DFT results

The band of the bend of CH bonded to two C and Ru (mixed with the C-C stretch of CH bonded to two C and Ru; the 2nd highest in wavenumber of 4 such; 2 modes per cell) at the reacting site after the step O-H* + Ru(EtCp)(dmpd) → O-Ru(EtCp)* + Hdmpd (dmpd = 2,4-dimethylpentadienyl) on hydroxylated m-HfO2(-111) with 2.3 terminal and 2.3 bridging OH groups per nm² (1.3 nm² supercell) was studied in rev-vdW-DF2 (remark: such values missed their lab check in r2SCAN+rVV10; the product may have lower forms), where its intensity-weighted average harmonic wavenumber equals 1192 cm⁻¹.

The band of the Si-O stretch of O bonded to three La and Si (mixed with the rock of CH3 bonded to Si; skeletal bend at La bonded to six O; the lower in wavenumber of 2 such; one mode per cell) at the reacting site after the step SiMe3(NMe2) → SiMe3* + NMe2* on bare hexagonal La2O3(0001) (1.2 nm² cell) was studied in r2SCAN+rVV10 (remark: such values missed their lab check in r2SCAN+rVV10; the product may have lower forms), where its wave number (harmonic) equals 803 cm⁻¹ and its ω_harm (D in place of H) equals 680 cm⁻¹.